compound  space group  system  method  result
MoZrLiNaO₆  #146  -  PET-MAD-S 1.6+D3(BJ) (machine-learned potential)  shear modulus (Hill average) 50.88 GPa; Young's modulus (Hill average) 129.4 GPa; elastic constant C11 169.7 GPa; elastic constant C12 54.34 GPa; elastic constant C13 55.72 GPa; elastic constant C33 180.5 GPa
Cd₅S₃Se₂  #160  at 4 GPa  Stillinger-Weber (force field)  volume 24.4 Å³ per atom
ScTeCl  -  2D sheet  HSE06  calculated smallest direct gap 3.074 eV
TiB  Pnma  +3% biaxial strain in the (100) plane, other dimensions held  PBE  density of states within about 0.2 eV of the Fermi level 0.565 states/eV per atom; mean in-plane stress, positive in tension 13.63 GPa